[RPBE//r2SCAN+rVV10] bare GaAs(001)-c(4×4)α, reaction H2O(g) → OH* + H* (dissociative adsorption; OH goes to the Ga atom and H to the As atom) at the two atoms of one dimer (bare Ga and bare As), middle dimer of the dimer group, 1.28 nm² slab cell (remark: not checked against measurements): E_ads of the unreacted molecule (negative = bound) = -0.26 eV, product energy referenced to the separated reactants = 0.15 eV
[r²SCAN] substitutional Zn on the Ni sublattice at the Σ9 (221)/[1-10] STGB in CsCl-type NiAl, solute coverage of one atom per 0.74 nm² (remark: not checked against measurements): segregation energy at the most stable site, relative to a substitutional site in bulk NiAl (negative = favorable segregation) = -0.81 eV
[ωB97M-V//ωB97X-D3(BJ)] RhH(CO)₃ + H₂S → RhH₂(SH)(CO)₃ (gas phase, oxidative addition): κ_Eckart (highest TS, 100 °C) = 1.5, κ_Eckart (highest TS, 200 °C) = 1.3, κ_Eckart (highest TS, 300 °C) = 1.2, κ_Eckart (highest TS, 400 °C) = 1.1
[DD-r2SCAN] α-Al₂O₃, Mg on the Al site neighboring a H interstitial, net magnetization 1 μB (q = +1), 0 μB (q = 0), metastable geometry for q = +1 (remark: one charge is never the lowest (negative U); from an extrapolated curve; such barriers missed their lab check, and real ones can be far lower): classical hole-capture energy barrier from the crossing of the configuration-coordinate curves, initial charge 0 = 0.02 eV, non-radiative hole-capture barrier by Marcus theory, starting from charge state 0 = 0.03 eV
[HSE06 on r2SCAN geometries] amorphous In-Zn mixed oxide with a molar In-to-Zn ratio of 2:1, O atom (bonded to 2 In and 1 Zn; 3.69 Å from the defect) at an O vacancy holding one H (charge +1; as H on metal; the missing O was bonded to 2 In and 2 Zn; nearest metals Zn at 2.2 Å, Zn at 2.3 Å, In at 2.3 Å, In at 2.6 Å and In at 3.0 Å) (remark: such values missed their lab check; a learned potential made the glass): C_Q (e²qQ/h) of ¹⁷O = 4.90 MHz
[HSE06 ΔSCF on r2SCAN geometries] amorphous In-Ga-Zn-O (In:Ga:Zn = 10:1:1), O atom (neighbours In at 2.08 Å (which has 5 O), In at 2.18 Å (5 O), In at 2.27 Å (4 O), In at 2.35 Å (5 O); 2.91 Å from the defect) at an O vacancy holding two H (charge 0; as two H on metals; the missing O was bonded to 2 In and 1 Ga; nearest metals In at 1.8 Å, In at 2.1 Å, Ga at 2.9 Å, In at 3.2 Å and In at 3.5 Å) (remark: not checked against measurements; a learned potential made the glass): ΔBE(O 1s) relative to the O mean in the defect-free film = 0.02 eV
[harmonic transition-state theory on rev-vdW-DF2] reaction Hf(NH3)Cp2Cl* → Hf(HCl)(NH2)Cp2* on Hf/N-terminated HfN(100) (remark: this method missed its lab check on barriers; only an estimate, as no saddle converged; a reactant or product has no intact minimum): log10 of the forward rate coefficient in s⁻¹ at 200 °C = -8.0, log10 of the forward rate coefficient in s⁻¹ at 300 °C = -4.1, log10 of the forward rate coefficient in s⁻¹ at 400 °C = -1.4
[harmonic transition-state theory on rev-vdW-DF2] reaction MoH2Cp2* + H* → MoH2(Cp)* + CpH* on Mo/N-terminated β-Mo2N(001) (remark: this method missed its lab check on barriers; an adsorbate's ring lies on the surface, and has nearly left its metal; the saddle is only one stage's, and another may be higher; DFT didn't follow the whole path): log10 of the forward rate constant in s⁻¹ at 200 °C, per site at unit coverages = -3.2, log10 of the forward rate constant in s⁻¹ at 300 °C, per site at unit coverages = -0.3, log10 of the forward rate constant in s⁻¹ at 400 °C, per site at unit coverages = 1.7
[r²SCAN] Ge dangling-bond defect (three Si nearest neighbors) near the interface of SiO₂ with (001)-oriented relaxed Si₀.₇₅Ge₀.₂₅, 0.5 Å into the Si0.75Ge0.25 from interface 2, total charge 0, reaction: Ge• + HF → Ge-F + H (remark: one path at one site in one model; the released atom ends up bonded, not free; the products have a lower arrangement; only H's modes are counted, with one too many at the saddle; not checked against measurements): ZPE correction to the forward barrier (H) = -0.127 eV, zero-point energy contribution to the forward reaction barrier for deuterium = -0.090 eV, ΔZPE of the reverse barrier with hydrogen = -0.036 eV, zero-point correction to the reverse barrier with deuterium = -0.025 eV, zero-point energy of the products minus that of the reactants, with hydrogen = -0.091 eV, ΔZPE of reaction for D = -0.064 eV
[r2SCAN+rVV10] a free-standing (110) film of 8 cation layers cut from polar orthorhombic (Pca21) HfO2, polar axis c, with 1 × (O added as a peroxide) on each face per 36 Å² cell (remark: not checked against measurements): expansion (+) or contraction (−) of the 1–2 cation layer spacing relative to bulk (numbering starts at the outermost layer, both faces averaged) = -8.6 %, expansion (+) or contraction (−) of the 2–3 cation layer spacing relative to bulk (numbering starts at the outermost layer, both faces averaged) = 3.2 %, expansion (+) or contraction (−) of the 3–4 cation layer spacing relative to bulk (numbering starts at the outermost layer, both faces averaged) = -1.4 %, expansion (+) or contraction (−) of the 4–5 cation layer spacing relative to bulk (numbering starts at the outermost layer, both faces averaged) = 0.6 %
[LAK on r2SCAN geometries] amorphous Ga-Zn mixed oxide with a molar Ga-to-Zn ratio of 5:1, Ga atom (with a share of the trapped electrons; neighbours O at 1.90, 1.90 and 1.96 Å; nearest metal Ga at 2.64 Å; 1.52 Å from the defect) at an O vacancy (charge 0; the missing O was bonded to 3 Ga; nearest metals Ga at 1.5 Å, Ga at 1.8 Å, Ga at 2.4 Å, Zn at 3.2 Å and Ga at 3.5 Å) (remark: such values missed their lab check; a learned potential made the glass): ⁷¹Ga quadrupole coupling constant (C_Q) = -24.6 MHz, quadrupolar asymmetry = 0.42
[r²SCAN] bixbyite In₂O₃ (Ia-3), Mo on the In site neighboring an O interstitial, charge +1, C1 symmetry, local vibrational mode: the 3rd highest of 6, mostly of atoms other than the defect's O (remark: its lab check passed, but had no case like this): wave number within the harmonic approximation = 677 cm⁻¹, harmonic frequency ω with the defect oxygen atom labeled as ¹⁸O instead of ¹⁶O = 676 cm⁻¹